* Ca2Ge (space group Pnma, no. 62): r2SCAN shifted to the HSE06 gap refractive index along the a axis at 589 nm 4.30, refractive index n along [010] at λ = 589 nm 4.48, refractive index n in the crystallographic c direction at λ = 589 nm 5.28
* C15H13NiS4 (space group P-1, no. 2): r2SCAN+rVV10 formation energy per atom 0.04 eV per atom